Simulation summary

According to rev-vdW-DF2, Au1 Br1 Cl1 In1 (Amm2) (remark: doubtful) has a D(E) averaged from about 0.2 eV below to about 0.2 eV above E_F of 0.042 states/eV per atom. At the LDA level, Mo2 Re1 S6 (Cm) (biaxially strained by -4.5% in the (001) plane) shows a D(E) averaged from about 0.2 eV below to about 0.2 eV above E_F of 0.304 states/eV per atom. At the GGA-PBE level, As1 Sb1 Sn1 Zn1 (R3m) (+1% [1-100] uniaxial strain) (remark: doubtful) shows a D(E) averaged from about 0.2 eV below to about 0.2 eV above E_F of 0.046 states/eV per atom. At the revPBE level, Si4 Ta2 Ti1 Zr1 (Pmm2) (+1.5% [010] uniaxial strain) shows a D(E) averaged from about 0.2 eV below to about 0.2 eV above E_F of 0.550 states/eV per atom. According to PBEsol+D3(BJ)+SOC, cubic Laves phase LaAl2 (under 6 GPa pressure) has a D(E) averaged from about 0.2 eV below to about 0.2 eV above E_F of 0.591 states/eV per atom. At the GGA-PBE level, Pt1 Re1 S3 Se1 (P3m1) shows a D(E) averaged from about 0.2 eV below to about 0.2 eV above E_F of 0.893 states/eV per atom. According to GGA-PBE, WCu (Pm-3m) has a D(E) averaged from about 0.2 eV below to about 0.2 eV above E_F of 1.064 states/eV per atom and a mean Fermi velocity ⟨v_F⟩ of 4.014 10⁵ m/s. According to GGA-PBEsol, Ca1 Cu1 Zn4 (Cmmm) (+1.5% biaxial (001) strain at constant perpendicular cell length) has a D(E) averaged from about 0.2 eV below to about 0.2 eV above E_F of 0.437 states/eV per atom and a mean biaxial stress (tension positive) of 2.426 GPa. At the GGA-PBE level, Au3 Co3 Fe2 (Pmmm) (under 16 GPa pressure) shows a D(E) averaged from about 0.2 eV below to about 0.2 eV above E_F of 0.784 states/eV per atom, a spin polarisation near the Fermi level of -63.12 % and a largest atomic spin magnetic moment of 2.921 μB. According to GGA-PBEsol, B2 RuHf (Pm-3m) has a D(E) averaged from about 0.2 eV below to about 0.2 eV above E_F of 0.230 states/eV per atom, a mean Fermi velocity ⟨v_F⟩ of 7.217 10⁵ m/s, a polycrystalline shear modulus in the Voigt-Reuss-Hill approximation of 105.0 GPa, an aggregate Young's modulus Y (VRH) of 271.2 GPa, a c11 of 406.4 GPa and a c12 of 121.6 GPa. According to r²SCAN, TaWMo2As4 (Pmm2) has a D(E) averaged from about 0.2 eV below to about 0.2 eV above E_F of 0.485 states/eV per atom. According to GGA-PBEsol, Pt2 Zn3 (P63/mmc) (using the Pt2Sn3 cell parameters) (remark: doubtful) has a D(E) averaged from about 0.2 eV below to about 0.2 eV above E_F of 0.415 states/eV per atom. According to GGA-PBE, Ru3Ni2 (P4/mmm) (remark: doubtful) has a D(E) averaged from about 0.2 eV below to about 0.2 eV above E_F of 1.390 states/eV per atom. At the r²SCAN level, Mo1 N5 Nb4 (R-3m) (remark: doubtful) shows a D(E) averaged from about 0.2 eV below to about 0.2 eV above E_F of 0.493 states/eV per atom. According to SCAN, Pd4GeSi3 (Pm) has a D(E) averaged from about 0.2 eV below to about 0.2 eV above E_F of 0.222 states/eV per atom. According to LDA+SOC, Au1 Th1 (Cmcm) (biaxially strained by +3% in the (001) plane) has a D(E) averaged from about 0.2 eV below to about 0.2 eV above E_F of 1.123 states/eV per atom. At the GGA-PBE level, Pt3 Se5 Te1 (P3m1) (biaxially strained by +1.5% in the (0001) plane) (remark: doubtful: the average over energy may be far from the value at the Fermi level itself, and can even change the other way) shows a D(E) averaged from about 0.2 eV below to about 0.2 eV above E_F of 0.271 states/eV per atom. According to LDA, S3 Se3 Sn2 Ti1 (P3m1) (remark: doubtful) has a D(E) averaged from about 0.2 eV below to about 0.2 eV above E_F of 0.140 states/eV per atom. According to r²SCAN, Lu (P63/mmc) has a D(E) averaged from about 0.2 eV below to about 0.2 eV above E_F of 1.666 states/eV per atom and a mean Fermi velocity ⟨v_F⟩ of 2.984 10⁵ m/s. At the GGA-PBE level, Co1 Fe2 Ni1 (Pmmm) (biaxially strained by +2% in the (001) plane) shows a D(E) averaged from about 0.2 eV below to about 0.2 eV above E_F of 1.056 states/eV per atom, a mean Fermi velocity ⟨v_F⟩ of 2.925 10⁵ m/s, a spin polarisation near the Fermi level of -29.41 % and a largest atomic spin magnetic moment of 2.391 μB. According to GGA-PBE, As1 In1 N1 V1 (P3m1) has a D(E) averaged from about 0.2 eV below to about 0.2 eV above E_F of 0.508 states/eV per atom and a spin polarisation near the Fermi level of 30.11 %. According to GGA-PBEsol, FeNiB2 (P21/m) (+1.6% uniaxial strain along [001], other dimensions held) has a D(E) averaged from about 0.2 eV below to about 0.2 eV above E_F of 0.454 states/eV per atom, an E_strained − E_unstrained of 2.378 meV/atom and a σ_uniaxial (tensile > 0) of 5.578 GPa. At the PBE+U level, Mn2OSe (R-3m) shows a D(E) averaged from about 0.2 eV below to about 0.2 eV above E_F of 0.173 states/eV per atom, a mean Fermi velocity ⟨v_F⟩ of 4.279 10⁵ m/s, a spin polarisation near the Fermi level of 2.53 % and a largest atomic spin magnetic moment of 4.538 μB. According to r²SCAN, Ge2 Ni3 Pt1 Si2 (P4mm) has a D(E) averaged from about 0.2 eV below to about 0.2 eV above E_F of 0.309 states/eV per atom. According to GGA-PBEsol, ordered Hf0.4Zr0.6N (C2/m) (sheared by +3% between the [001] and [010] axes) has a D(E) averaged from about 0.2 eV below to about 0.2 eV above E_F of 0.320 states/eV per atom, an E_strained − E_unstrained of 6.680 meV/atom and a τ_shear of 6.156 GPa. According to PBE+D3(BJ), Ru1 Se2 (P-3m1) has a D(E) averaged from about 0.2 eV below to about 0.2 eV above E_F of 1.232 states/eV per atom, a mean Fermi velocity ⟨v_F⟩ of 2.939 10⁵ m/s, a polycrystalline shear modulus in the Voigt-Reuss-Hill approximation of 18.87 GPa, an aggregate Young's modulus Y (VRH) of 51.96 GPa and an energy relative to the pyrite phase of 321.0 meV/atom. At the GGA-PBE level, Fe3Ni4 (C2/m) (-1% biaxial strain in the (100) plane) shows a D(E) averaged from about 0.2 eV below to about 0.2 eV above E_F of 0.961 states/eV per atom, a spin polarisation near the Fermi level of -65.12 %, a largest atomic spin magnetic moment of 2.653 μB, an E_strained − E_unstrained of 2.026 meV/atom and a mean biaxial stress (tension positive) of -2.971 GPa. At the GGA-PBEsol level, Ni3 Pd1 Si4 (Pm) shows a D(E) averaged from about 0.2 eV below to about 0.2 eV above E_F of 0.288 states/eV per atom. At the r²SCAN level, WGeSn (C2/m) shows a D(E) averaged from about 0.2 eV below to about 0.2 eV above E_F of 0.254 states/eV per atom. According to LAK, O1 Sm1 (Fm-3m) (under 12 GPa pressure) has a D(E) averaged from about 0.2 eV below to about 0.2 eV above E_F of 0.948 states/eV per atom, a mean Fermi velocity ⟨v_F⟩ of 1.496 10⁵ m/s, a spin polarisation near the Fermi level of 85.23 % and a largest atomic spin magnetic moment of 5.399 μB. At the GGA-PBE level, Al2 Cu3 Ir3 (R-3m) shows a D(E) averaged from about 0.2 eV below to about 0.2 eV above E_F of 0.665 states/eV per atom. According to GGA-PBE, a nanosheet of S2 Se2 Ta1 W1 has a D(E) averaged from about 0.2 eV below to about 0.2 eV above E_F of 0.474 states/eV per atom.